Q: What does rev-vdW-DF2 give for LuOI (P4/nmm)?
A: The enthalpy of formation is -2.92 eV/atom.

Task: estimate the r2SCAN+SOC result for BaAgSn (No. 194).
Answer: K0 39 GPa